Task: estimate the DFT (PBE) result for Ga2ScB3N6 [P3m1].
Answer: mass density 4.530 g/cc, average nearest-neighbour interatomic distance 1.703 Å, unit-cell parameter a 2.933 Å, unit cell dimension c 14.81 Å and average distance from the Sc site to its 3 nearest neighbors 1.970 Å

Task: estimate the DFT (PBEsol) result for the Fe-Pt-Co compound Fe6PtCo [P4/mmm] (ε_biax = -3% in the (110) plane).
Answer: unit-cell parameter a 4.074 Å, unit cell dimension c 5.586 Å, mass density 10.58 g/cc, average nearest-neighbour interatomic distance 2.449 Å, shortest center-to-vertex distance in the Co coordination polyhedron 2.429 Å and maximum distance from Co to its first-shell neighbors 2.429 Å